DFT results

| Compound | Symmetry | System | Functional | Remark | Result |
|---|---|---|---|---|---|
| LaGaSn | P3m1, No. 156 | - | r2SCAN | - | calculated energy gap 0.00 eV |
| KGe | C2/c, No. 15 | - | r2SCAN | - | E_form -0.29 eV/atom |
| LiCaP | P4/nmm, No. 129 | gap: own, wavelength: 589, thickness: 500 | r²SCAN with independent particles and LAK's gap | - | ion-clamped dielectric constant within the independent-particle approximation (IPA) 7.32 |
| Li₂AuAs | F4̄3m, No. 216 | - | r2SCAN | - | B0 69 GPa |
| montroydite (HgO) | Pnma, No. 62 | - | rev-vdW-DF2 | - | net spin moment 0.00 Bohr magnetons per atom |
| Ca₃Mn₅O₁₂ | R3, No. 146 | - | r2SCAN | the magnetic order is undecided | net spin moment 0.05 Bohr magnetons per atom |
| LuSbO₄ | Cmc2₁, No. 36 | - | r2SCAN | - | calculated minimum direct energy gap 3.36 eV |
| Be3P2 | P42/nmc | - | diffusion Monte Carlo on cohesion (with LDA's fixed nodes, against r²SCAN+rVV10) | - | ΔE_coh (DMC − DFT) -0.42 eV/atom |
| Zr₃O | P6₃22, No. 182 | - | PBEsol | - | mass per unit volume 6.91 g/cm^3; electronic density of states at the Fermi level N(EF) 0.77 per eV per atom |
| KY2CuSe4 | Cmcm | - | PBE | - | mass per unit volume 4.75 g/cm^3; formation energy ΔEcp relative to the most competing phases -10 meV/atom; E_coh per atom 4.44 eV/atom |
| Rb₂AlF₅ | P4/mmm, No. 123 | - | r2SCAN | - | mass per unit volume 3.37 g/cm^3; formation energy ΔEcp relative to the most competing phases -7 meV/atom; E_coh per atom 4.70 eV/atom |
| FeSb₃O₈ | Amm2, No. 38 | - | r²SCAN+U | the magnetic order is undecided | net spin moment 0.02 Bohr magnetons per atom |